Calculated properties

rev-vdW-DF2 on r2SCAN+rVV10 geometries run on amorphous Si2N2O, reaction Si-O + H2O → Si-OH + H-O of one molecule with one Si-O bond, at one 1.67 Å bond picked for a low product, with the attacked Si bonded to 2 O and 2 N, and the leaving O to 2 Si at an angle of 89° to the bond (remark: barely checked against measurements; a learned potential made the glass; probably about 0.2 eV too low, to judge by coupled cluster on molecules; the highest of 2 saddles) finished: transition-state energy (relative to the free gas and the empty glass) = 1.35 eV, activation barrier (from the molecule's lowest state beside the bond) = 1.23 eV
rev-vdW-DF2 run on MoOCl(a) → MoCl(a) + O(a) on the Mo(110) surface with a preadsorbed oxygen density of 10.7 atoms/nm², 1.12 nm² surface supercell (remark: the layer has a lower arrangement that the search missed; the barrier may be too high, as the path starts above the reactants' lowest state; the saddle has no imaginary mode on a rigid slab; the layer rearranges into a higher form than its reference, and a lower one may exist) finished: Mo-O distance in the transition state (breaking bond) = 2.57 Å, net Bader charge on the adsorbate in the transition state = -0.97 e, zero-point correction to the forward barrier = -0.03 eV
rev-vdW-DF2//r2SCAN+rVV10 run on pristine W(110), reaction Zr(NMe2)4 → C8H23N4Zr* + H* (by C-H scission; Zr(NMe2)4 = tetrakis(dimethylamido)zirconium) at a full inhibitor layer of (dimethylamino)trimethylsilane (bound by SiMe3(NMe2) → SiC5H14N* + ½ H2; 2.0 per nm²), 1.48 nm² surface unit cell (remark: not checked against measurements; an unconfirmed saddle; the inhibitors move aside, over an unknown barrier) finished: transition-state energy (relative to the separated reactants) = 0.38 eV, activation barrier (from the adsorbed state) = 0.96 eV, shift of the transition-state energy by the inhibitor (inhibited less uninhibited surface, each at its best site) = 3.58 eV
r2SCAN meta-GGA run on Os in P6_3/mmc, unsupported (10-10) film with a thickness of 1.9 nm, made, 16-atomic-layer slab, Os-terminated on both sides with an unrelaxed first interlayer spacing of 0.79 Å (remark: not checked against measurements; magnetic here, unlike the bulk, perhaps spuriously) finished: excess energy over the bulk crystal (0 K) = 0.337 eV/atom, excess energy per nominal surface area (0 K) = 3.65 J/m²
HSE06 hybrid DFT run on β-Si3N4 in P63/m, Ge on Si's site next to a vacancy of N, on the N site with 3 Si neighbours at a mean 1.73 Å, net spin 0 μB at charge +3 and 1 μB at charge +2 (remark: one charge is never the lowest (negative U); one vibration describes it poorly; such barriers missed their lab check, and real ones can be far lower) finished: Marcus capture barrier (electron capture at charge +3) = 1.36 eV, classical capture barrier from the configuration-coordinate curves (hole capture at charge +2) = 0.24 eV, Marcus capture barrier (hole capture at charge +2) = 0.24 eV
detailed balance with unit sticking on RPBE//rev-vdW-DF2 run on AlBr3 on Al/Sc-terminated Al3Sc(111) (remark: the same calculation in rev-vdW-DF2 missed its lab check on binding energies) finished: log10 of the desorption rate constant in s⁻¹ (200 °C) = 5.9, log10 of the desorption rate constant in s⁻¹ (300 °C) = 7.6, log10 of the desorption rate constant in s⁻¹ (400 °C) = 8.8
harmonic transition-state theory on r2SCAN+rVV10//rev-vdW-DF2 run on Ir(CH2CCH2)(CO)3* fragmentation step giving Ir(CO)3* + CH2CCH2* on an Ir(111) slab (remark: the same calculation in rev-vdW-DF2 missed its lab check on barriers; a lower path, on which other bonds change too, may exist) finished: log10 of the forward rate constant in s⁻¹ (200 °C) = 3.3, log10 of the forward rate constant in s⁻¹ (300 °C) = 5.0, log10 of the forward rate constant in s⁻¹ (400 °C) = 6.3, log10 of the backward rate constant in s⁻¹ (300 °C, per site at unit coverages) = 2.8
LAK with a full core hole on r2SCAN geometries run on amorphous In-Ga-Zn oxide (In:Ga:Zn = 4:1:1), mean spectrum of 8 random O atoms, defect-free, quenched sample 2, 1 eV broadening, energy scale calibrated to ZnO's measured peak (remark: not checked against measurements; a learned potential made the glass) finished: peak cross-section of the O K-edge absorption (1st of 2 peaks) = 0.92 Mb, peak cross-section of the O K-edge absorption (2nd of 2 peaks) = 0.79 Mb
HSE06 on r2SCAN+rVV10 geometries run on isolated TiO2(101) slab of 4 cation layers cleaved from bulk anatase (I41/amd), -2% equibiaxial strain, adsorbate-free (remark: not checked against measurements; the k-mesh can miss a band edge) finished: electron affinity (from the bulk band edge, mean of both faces) = 4.70 eV
r2SCAN+rVV10 run on SiCl4 on clean Si0.5Ge0.5(100)-p(2×2) with buckled dimers, non-dissociative adsorption, θ = 0.82 nm⁻² (remark: one random arrangement of the alloy; at best metastable, as a reacted form is lower in r2SCAN+rVV10) finished: net Bader charge on the adsorbate = -0.04 e, vacuum level shift on adsorption = -0.21 eV
r2SCAN meta-GGA run on monoclinic ZrO2 in P21/c, Ge on Zr's site next to interstitial O, charge -2, on the O site with 3 Zr at 2.05 to 2.16 Å (remark: such values missed their lab check, which had only other elements) finished: initial-state Zr 3d binding-energy shift from the perfect crystal (one atom 1.9 Å from the defect's centre) = -0.32 eV, initial-state Zr 3d binding-energy shift from the perfect crystal (one atom 2.0 Å from the defect's centre) = -0.58 eV, initial-state Zr 3d binding-energy shift from the perfect crystal (one atom 3.3 Å from the defect's centre) = 0.02 eV, initial-state Zr 3d binding-energy shift from the perfect crystal (one atom 3.8 Å from the defect's centre) = -0.33 eV
r2SCAN meta-GGA run on wurtzite GaN in P63mc, interstitial H, charge -1, atom: N with 4 Ga at 1.91 to 1.97 Å, 2.4 Å from the defect finished: Bader charge of N (ground state) = -1.61 e, change in the Bader charge of N (from the perfect crystal) = 0.00 e
RPBE + Boltzmann transport run on Nb3Be2 in P4/mbm (remark: the same calculation in r2SCAN missed its lab check; the mean free path is too short for Boltzmann transport to be reliable) finished: phonon-limited resistivity at 673 K (along a) = 117 μΩ cm, phonon-limited resistivity at 673 K (along c) = 68.4 μΩ cm, phonon-limited resistivity at 673 K (averaged over directions) = 94.4 μΩ cm
r2SCAN+rVV10 run on amorphous Al2O3 surface bearing 7.2 OH groups per nm², reaction C5HF6O2* + H* → Hhfac at a full inhibitor layer of hexafluoroacetylacetone (enol) (bound by Hhfac + OH* → C5HO2F6* + H2O; 2.7 per nm²), 1.11 nm² surface unit cell (remark: one patch of a glass that a learned potential made; the slab has a lower form) finished: H-O distance at the transition state (a bond that the reaction forms) = 1.07 Å, O-H distance at the transition state (a bond that the reaction breaks) = 1.49 Å, O-Al distance at the transition state (a bond that the reaction breaks) = 2.24 Å, lower bound on the transition state's imaginary frequency = 431 cm-1, zero-point correction to the activation barrier = -0.11 eV
HSE06 hybrid DFT run on Sn on B's site beside Cl on N's site in free-standing monolayer h-BN (remark: such sites, shapes and spins missed their lab check) finished: net spin moment (charge +1) = 0.0 μB, distance from the Sn atom to its nearest neighbour, N (charge +1) = 2.05 Å, Bader charge of the Sn atom (charge +1) = 1.25 e, distance from the Cl atom to its nearest neighbour, B (charge +1) = 1.90 Å, Bader charge of the Cl atom (charge +1) = -0.70 e, net spin moment (charge 0) = 1 μB
PBEsol + Landauer transport run on the Σ3 (110) twist grain boundary in fluorite NiSi2 (remark: the same calculation in r2SCAN missed its lab check on pure metals' clean boundaries) finished: specific resistance = 2.33 fΩ m², mean electron reflection probability = 57.3 %, Landauer conductance per area = 0.2455 ×10¹⁵ S/m²
HSE06 on r2SCAN geometries run on amorphous In-Ga-Zn oxide (In:Ga:Zn = 5:1:3), In atom (bonded to 5 O; to 6 O without the defect; 2.29 Å from the defect) at an O vacancy (charge +2; the missing O was bonded to 3 In and 1 Zn; nearest metals In at 2.3 Å, In at 2.3 Å, Zn at 2.6 Å, In at 2.6 Å and In at 3.7 Å) (remark: such values missed their lab check, which had only other elements; a learned potential made the glass) finished: quadrupole coupling C_Q of ¹¹⁵In = -131 MHz
B2GP-PLYP-D3(BJ)//ωB97X-D3(BJ) run on Cl-atom loss on electron ionization of gaseous Ta(SiH3)Cl4 (products: Ta(SiH3)Cl3⁺ + Cl + 2 e⁻) (remark: not checked against measurements) finished: thermochemical threshold energy at 0 K = 10.98 eV
DD-r2SCAN run on Ge, As(Ge)–H(i) pair, lowest-energy structure taken separately for each charge finished: relaxation volume (charge 0) = 6.8 Å³, slope of the formation energy with tensile biaxial strain in the (001) plane (charge 0) = -41 meV/%, slope of the formation energy with tensile strain under uniaxial stress along [110] (charge 0, minimum over orientations) = -34 meV/%, slope of the formation energy with tensile strain under uniaxial stress along [110] (charge 0, maximum over orientations) = -6 meV/%
r2SCAN+rVV10 run on pristine Cu(111), phenylphosphonic acid adsorbed, 0.88 nm² surface unit cell finished: change in the cell's dipole moment on adsorption (positive if its positive end points outward) = 0.52 e Å, change in work function on adsorption = -1.07 eV, zero-point correction to the adsorption energy = -0.02 eV, harmonic entropy of adsorption (250 °C, 1 bar) = -190 J/(mol K)
B2GP-PLYP-D3(BJ)//ωB97X-D3(BJ) run on NO⁻ formation from Rh(CO)2(NO) by gas-phase DEA with loss of neutral Rh(CO)2 (remark: not checked against measurements) finished: thermochemical threshold energy at 0 K = 2.14 eV
HSE06 hybrid DFT run on ZnSe, point defect Si(Se) finished: emission width at 300 K (hole capture at charge -1) = 0.35 eV
PBE0-D3(BJ) run on gas-phase reaction As(OiPr)3 → As(OH)(OiPr)2 + propene finished: magnitude of the transition state's imaginary frequency = 1557 cm-1, C-H distance in the transition state (breaking bond) = 1.277 Å, O-C distance in the transition state (breaking bond) = 2.125 Å, O-H distance in the transition state (forming bond) = 1.399 Å
r2SCAN meta-GGA run on F on O's site in amorphous Ga-Zn oxide (Ga:Zn = 1:1), charge -1, as a fluoride ion, with two electrons trapped near it, with F bonded to Ga at 2.06 Å, Ga at 2.23 Å, Ga at 2.29 Å (remark: a learned potential made the glass) finished: highest harmonic wavenumber of the defect's atoms, with the host held = 319 cm-1, Bader charge of that F = -0.83 e